We ran LDA on r2SCAN+rVV10 geometries on a free-standing (110) film of 6 cation layers cut from tetragonal (P42/nmc) HfO2 (indexed on a 3.6 × 3.6 × 5.2 Å cell, with 2 HCl taken up on each face per 26 Å² cell) (remark: not checked against measurements; it may have no barrier to the lower form; only metastable) and found that its surface energy (mean of both faces, relative to the crystal and free HCl at 0 K) is -0.25 J/m² and its energy relative to the bulk monoclinic (P21/c) phase and free HCl at 0 K is 46.1 meV per cation.